Computed values

[r²SCAN+rVV10] F6GeIn [R-3, no. 148]: transport spin polarisation Pt (negative for minority spin) = 0.00 %, Fermi velocity (RMS average) = 1.78 10⁵ m/s, smallest principal plasma frequency = 0.80 eV, ρλ = 154.6 10⁻¹⁶ Ω m², best-axis ρλ product = 138.0 10⁻¹⁶ Ω m², ρλ along the worst axis = 164.5 10⁻¹⁶ Ω m²
[r²SCAN] CaNd2Se2Te8 [P-4m2, no. 115]: transport spin polarisation Pt (negative for minority spin) = 0.00 %, smallest principal plasma frequency = 0.24 eV, maximum plasma frequency over all directions = 8.62 eV, ρλ = 16.0 10⁻¹⁶ Ω m², best-axis ρλ product = 10.7 10⁻¹⁶ Ω m², Fermi velocity (RMS average) = 15.48 10⁵ m/s
[r²SCAN] potassium indium arsenide (KIn2As2) [R-3m, no. 166]: transport spin polarisation Pt (negative for minority spin) = 0.00 %, smallest principal plasma frequency = 1.08 eV, maximum plasma frequency over all directions = 2.40 eV, ρλ = 52.2 10⁻¹⁶ Ω m², best-axis ρλ product = 38.9 10⁻¹⁶ Ω m², ρλ along the worst axis = 165.8 10⁻¹⁶ Ω m²
[r²SCAN] Ti-Ni-Cd compound Ti2Ni2Cd [P4/mbm, no. 127]: transport spin polarisation Pt (negative for minority spin) = 0.00 %, smallest principal plasma frequency = 2.91 eV, maximum plasma frequency over all directions = 5.16 eV, ρλ = 13.1 10⁻¹⁶ Ω m², best-axis ρλ product = 7.6 10⁻¹⁶ Ω m², ρλ along the worst axis = 20.4 10⁻¹⁶ Ω m²
[r²SCAN] bismuth telluride (BiTe2) [P-3m1, no. 164]: transport spin polarisation Pt (negative for minority spin) = 0.00 %, smallest principal plasma frequency = 6.97 eV, maximum plasma frequency over all directions = 8.18 eV, ρλ = 9.9 10⁻¹⁶ Ω m², best-axis ρλ product = 8.4 10⁻¹⁶ Ω m², ρλ along the worst axis = 10.8 10⁻¹⁶ Ω m²
[r²SCAN] Ag-Zn compound AgZn3 [R-3m, no. 166]: transport spin polarisation Pt (negative for minority spin) = 0.00 %, smallest principal plasma frequency = 8.52 eV, maximum plasma frequency over all directions = 8.76 eV, ρλ = 9.0 10⁻¹⁶ Ω m², best-axis ρλ product = 8.6 10⁻¹⁶ Ω m², ρλ along the worst axis = 10.0 10⁻¹⁶ Ω m²
[r²SCAN] palladium tin arsenide (Pd4SnAs) [Pnma, no. 62]: transport spin polarisation Pt (negative for minority spin) = 0.00 %, smallest principal plasma frequency = 3.45 eV, maximum plasma frequency over all directions = 3.89 eV, ρλ = 21.5 10⁻¹⁶ Ω m², best-axis ρλ product = 19.0 10⁻¹⁶ Ω m², ρλ along the worst axis = 23.4 10⁻¹⁶ Ω m²
[r²SCAN] Cu5ZnSi [P4/mmm]: transport spin polarisation Pt (negative for minority spin) = 0.00 %, smallest principal plasma frequency = 6.62 eV, maximum plasma frequency over all directions = 7.84 eV, ρλ = 9.2 10⁻¹⁶ Ω m², best-axis ρλ product = 8.5 10⁻¹⁶ Ω m², ρλ along the worst axis = 11.0 10⁻¹⁶ Ω m²
[r²SCAN] lithium gold antimonide (LiAu2Sb) [Pmmn, no. 59]: transport spin polarisation Pt (negative for minority spin) = 0.00 %, smallest principal plasma frequency = 3.15 eV, maximum plasma frequency over all directions = 4.16 eV, ρλ = 27.4 10⁻¹⁶ Ω m², best-axis ρλ product = 23.1 10⁻¹⁶ Ω m², ρλ along the worst axis = 34.8 10⁻¹⁶ Ω m²
[r²SCAN] lithium hafnium sulfide (LiHfS2) [P6_3/mmc, no. 194]: transport spin polarisation Pt (negative for minority spin) = 0.00 %, smallest principal plasma frequency = 1.28 eV, maximum plasma frequency over all directions = 3.47 eV, ρλ = 18.6 10⁻¹⁶ Ω m², best-axis ρλ product = 13.4 10⁻¹⁶ Ω m², ρλ along the worst axis = 83.9 10⁻¹⁶ Ω m²
[r²SCAN+rVV10] pyrite-type gold diantimonide: transport spin polarisation Pt (negative for minority spin) = 0.00 %, Fermi velocity (RMS average) = 7.97 10⁵ m/s, smallest principal plasma frequency = 4.96 eV, ρλ = 16.7 10⁻¹⁶ Ω m², best-axis ρλ product = 16.7 10⁻¹⁶ Ω m², ρλ along the worst axis = 16.7 10⁻¹⁶ Ω m²
[r²SCAN] hexagonal molybdenum monophosphide: transport spin polarisation Pt (negative for minority spin) = 0.00 %, smallest principal plasma frequency = 5.21 eV, maximum plasma frequency over all directions = 6.06 eV, ρλ = 11.4 10⁻¹⁶ Ω m², best-axis ρλ product = 9.2 10⁻¹⁶ Ω m², ρλ along the worst axis = 12.9 10⁻¹⁶ Ω m²
[r²SCAN] W-Al compound W3Al [Fm-3m, no. 225]: transport spin polarisation Pt (negative for minority spin) = 0.00 %, smallest principal plasma frequency = 5.82 eV, maximum plasma frequency over all directions = 5.82 eV, ρλ = 7.8 10⁻¹⁶ Ω m², best-axis ρλ product = 7.8 10⁻¹⁶ Ω m², ρλ along the worst axis = 7.8 10⁻¹⁶ Ω m²
[r²SCAN+rVV10] Dy6HfMgS14Sc2 [P2/m, no. 10]: transport spin polarisation Pt (negative for minority spin) = 0.00 %, Fermi velocity (RMS average) = 5.78 10⁵ m/s, smallest principal plasma frequency = 0.41 eV, ρλ = 84.7 10⁻¹⁶ Ω m², best-axis ρλ product = 29.6 10⁻¹⁶ Ω m², Drude plasma energy (maximum over directions) = 3.11 eV
[r²SCAN] tantalum(IV) sulfide [R3m, no. 160]: transport spin polarisation Pt (negative for minority spin) = 0.00 %, smallest principal plasma frequency = 0.63 eV, maximum plasma frequency over all directions = 4.66 eV, ρλ = 16.1 10⁻¹⁶ Ω m², best-axis ρλ product = 10.8 10⁻¹⁶ Ω m², ρλ along the worst axis = 514.2 10⁻¹⁶ Ω m²
[r²SCAN] Pb3As2 [R-3m]: transport spin polarisation Pt (negative for minority spin) = 0.00 %, smallest principal plasma frequency = 2.47 eV, maximum plasma frequency over all directions = 2.51 eV, ρλ = 56.1 10⁻¹⁶ Ω m², best-axis ρλ product = 52.3 10⁻¹⁶ Ω m², ρλ along the worst axis = 58.2 10⁻¹⁶ Ω m²
[r²SCAN+rVV10] GeHfSi [Cmcm, no. 63]: transport spin polarisation Pt (negative for minority spin) = 0.00 %, Fermi velocity (RMS average) = 7.06 10⁵ m/s, smallest principal plasma frequency = 2.52 eV, ρλ = 22.4 10⁻¹⁶ Ω m², best-axis ρλ product = 16.9 10⁻¹⁶ Ω m², ρλ along the worst axis = 43.5 10⁻¹⁶ Ω m²
[r²SCAN] NaBa2SrTi2Ta2O12 [R-3m]: transport spin polarisation Pt (negative for minority spin) = 0.00 %, smallest principal plasma frequency = 0.38 eV, maximum plasma frequency over all directions = 2.12 eV, ρλ = 59.5 10⁻¹⁶ Ω m², best-axis ρλ product = 40.4 10⁻¹⁶ Ω m², Fermi velocity (RMS average) = 3.62 10⁵ m/s
[r²SCAN] Cs2MoRu2Ta3Te6 [Pm, no. 6]: transport spin polarisation Pt (negative for minority spin) = 0.00 %, smallest principal plasma frequency = 0.19 eV, largest r2SCAN plasma frequency ωp over all directions = 1.49 eV, ρλ = 123.5 10⁻¹⁶ Ω m², best-axis ρλ product = 50.8 10⁻¹⁶ Ω m², Fermi velocity (RMS average) = 1.84 10⁵ m/s
[r²SCAN+rVV10] Ta-Au compound TaAu2 [Cmcm, no. 63]: transport spin polarisation Pt (negative for minority spin) = 0.00 %, Fermi velocity (RMS average) = 5.14 10⁵ m/s, smallest principal plasma frequency = 2.39 eV, ρλ = 17.3 10⁻¹⁶ Ω m², best-axis ρλ product = 8.0 10⁻¹⁶ Ω m², ρλ along the worst axis = 42.4 10⁻¹⁶ Ω m²
[r²SCAN+D4] hafnium selenide (HfSe) [P4/nmm, no. 129]: transport spin polarisation Pt (negative for minority spin) = 0.00 %, Fermi velocity (RMS average) = 3.79 10⁵ m/s, a-axis plasma energy ħω_p = 3.28 eV, Drude plasma frequency for E ∥ b = 3.28 eV, ωp,c = 1.93 eV, smallest principal plasma frequency = 1.93 eV
[r²SCAN] PaTcGe [Pnma]: transport spin polarisation Pt (negative for minority spin) = 0.00 %, smallest principal plasma frequency = 1.23 eV, maximum plasma frequency over all directions = 2.26 eV, ρλ = 32.1 10⁻¹⁶ Ω m², best-axis ρλ product = 19.4 10⁻¹⁶ Ω m², ρλ along the worst axis = 54.4 10⁻¹⁶ Ω m²
[r²SCAN+rVV10] SbSeSn2 [R-3m, no. 166]: transport spin polarisation Pt (negative for minority spin) = 0.00 %, Fermi velocity (RMS average) = 7.74 10⁵ m/s, smallest principal plasma frequency = 6.10 eV, ρλ = 10.6 10⁻¹⁶ Ω m², best-axis ρλ product = 10.4 10⁻¹⁶ Ω m², ρλ along the worst axis = 11.2 10⁻¹⁶ Ω m²
[r²SCAN] Cs-Ba-Ir compound Cs2BaIr [Cmcm, no. 63]: transport spin polarisation Pt (negative for minority spin) = 0.00 %, smallest principal plasma frequency = 1.29 eV, maximum plasma frequency over all directions = 2.19 eV, ρλ = 56.6 10⁻¹⁶ Ω m², best-axis ρλ product = 38.6 10⁻¹⁶ Ω m², ρλ along the worst axis = 98.5 10⁻¹⁶ Ω m²
[r²SCAN] Mg-Ga-Al compound MgGa4Al3 [P4/mmm, no. 123]: transport spin polarisation Pt (negative for minority spin) = 0.00 %, smallest principal plasma frequency = 9.91 eV, maximum plasma frequency over all directions = 10.91 eV, ρλ = 6.5 10⁻¹⁶ Ω m², best-axis ρλ product = 6.2 10⁻¹⁶ Ω m², ρλ along the worst axis = 7.3 10⁻¹⁶ Ω m²
[r²SCAN+rVV10] hafnium germanide (Hf2Ge3) [Pmmn, no. 59]: transport spin polarisation Pt (negative for minority spin) = 0.00 %, Fermi velocity (RMS average) = 6.35 10⁵ m/s, smallest principal plasma frequency = 2.84 eV, ρλ = 20.0 10⁻¹⁶ Ω m², best-axis ρλ product = 16.1 10⁻¹⁶ Ω m², ρλ along the worst axis = 37.4 10⁻¹⁶ Ω m²
[r²SCAN+rVV10] HfKO6SrW [F-43m, no. 216]: transport spin polarisation Pt (negative for minority spin) = 0.00 %, Fermi velocity (RMS average) = 5.43 10⁵ m/s, smallest principal plasma frequency = 3.57 eV, ρλ = 20.9 10⁻¹⁶ Ω m², best-axis ρλ product = 20.9 10⁻¹⁶ Ω m², ρλ along the worst axis = 20.9 10⁻¹⁶ Ω m²
[r²SCAN+rVV10] TlPb6Bi3 [R-3m]: transport spin polarisation Pt (negative for minority spin) = 0.00 %, Fermi velocity (RMS average) = 9.84 10⁵ m/s, smallest principal plasma frequency = 4.39 eV, ρλ = 11.5 10⁻¹⁶ Ω m², best-axis ρλ product = 9.2 10⁻¹⁶ Ω m², ρλ along the worst axis = 23.8 10⁻¹⁶ Ω m²
[r²SCAN] MnP-type platinum monogermanide [Pnma, no. 62]: transport spin polarisation Pt (negative for minority spin) = 0.00 %, smallest principal plasma frequency = 4.29 eV, maximum plasma frequency over all directions = 4.94 eV, ρλ = 18.4 10⁻¹⁶ Ω m², best-axis ρλ product = 16.3 10⁻¹⁶ Ω m², ρλ along the worst axis = 20.7 10⁻¹⁶ Ω m²
[r²SCAN] Zn-Al compound Zn3Al [Pm-3m, no. 221]: transport spin polarisation Pt (negative for minority spin) = 0.00 %, smallest principal plasma frequency = 11.42 eV, maximum plasma frequency over all directions = 11.42 eV, ρλ = 6.3 10⁻¹⁶ Ω m², best-axis ρλ product = 6.3 10⁻¹⁶ Ω m², ρλ along the worst axis = 6.3 10⁻¹⁶ Ω m²
[r²SCAN+rVV10] Cu-Zn-Ga compound CuZn2Ga [Pmm2, no. 25]: transport spin polarisation Pt (negative for minority spin) = 0.00 %, Fermi velocity (RMS average) = 12.14 10⁵ m/s, smallest principal plasma frequency = 6.94 eV, ρλ = 9.9 10⁻¹⁶ Ω m², best-axis ρλ product = 7.7 10⁻¹⁶ Ω m², ρλ along the worst axis = 12.4 10⁻¹⁶ Ω m²
[r²SCAN+rVV10] HgTaS2 [R-3m]: transport spin polarisation Pt (negative for minority spin) = 0.00 %, Fermi velocity (RMS average) = 5.70 10⁵ m/s, smallest principal plasma frequency = 2.14 eV, ρλ = 18.4 10⁻¹⁶ Ω m², best-axis ρλ product = 13.9 10⁻¹⁶ Ω m², ρλ along the worst axis = 52.1 10⁻¹⁶ Ω m²